Calculated properties

We ran PW6B95-D3(BJ)//ωB97X-D3(BJ) on the gas-phase ligand-exchange reaction MoO2F2 + Si2H6 → MoH(O)2F + SiH3SiH2F (remark: not checked against measurements) and found that its activation enthalpy ΔH‡ at 298 K for the singlet pathway from isolated reactants is 63.5 kJ/mol.

We ran r2SCAN-D4//ωB97X-D3(BJ) on the gas-phase addition reaction of MoO2I2 with H2O giving MoO(OH)2I2 (remark: not checked against measurements) and found that its activation enthalpy ΔH‡ at 298 K for the singlet pathway from isolated reactants is 57.2 kJ/mol.

When the gas-phase reaction CH2CHCHCH2 → CH2CCCH2 + H2 is calculated with r2SCAN-D4//PBE0-D3(BJ) (remark: the same calculation in ωB97M-V missed its lab check on main-group barriers), the Eyring activation enthalpy at 298 K (single step) is 450.7 kJ/mol.

We ran ωB97M-V//PBE0-D3(BJ) on the gas-phase reaction SbH2(NH2) → SbH + NH3 (remark: not checked against measurements; the products need a change of spin) and found that its one-step enthalpy of the transition state relative to the reactants at 298 K is 192.5 kJ/mol, its activation Gibbs energy ΔG‡ at 298 K and 1 bar for a single step is 192 kJ/mol, its activation Gibbs energy ΔG‡ at 500 K and 1 bar for a single step is 192 kJ/mol and its activation Gibbs energy ΔG‡ at 700 K and 1 bar for a single step is 192 kJ/mol.

When the gas-phase reaction GaMe2(OEt) → GaHMe2 + MeCHO is calculated with CCSD(T)//PBE0-D3(BJ) (remark: not checked against measurements; the saddle lies below the separated products), the one-step enthalpy of the transition state relative to the reactants at 298 K is 133.5 kJ/mol.

When the gas-phase reaction Ge(OMe)4 + HF → GeF(OMe)3 + MeOH is calculated with ωB97M(2)//PBE0-D3(BJ) (remark: not checked against measurements; the barrier from the reactants' complex may be much higher), the HTS − ΣH(separated reactants) at 298 K, one step is 23.6 kJ/mol.

When the gas-phase reaction Nb(CH3)3Cl2 → Nb(CH2)(CH3)Cl2 + CH4 is calculated with optB88-vdW//PBE0-D3(BJ) (remark: the same calculation in ωB97M-V missed its lab check on main-group barriers), the Eyring activation enthalpy at 298 K (single step) is 137.7 kJ/mol.

We ran PBE0-D3(BJ)//ωB97X-D3(BJ) on ligand exchange between HfCl4 and SiH3N(CH3)2 to give Hf(N(CH3)2)Cl3 and SiH3Cl in the gas phase (remark: not checked against measurements; the saddle lies below the separated products) and found that its activation enthalpy ΔH‡ at 298 K for the singlet pathway from isolated reactants is 20.2 kJ/mol.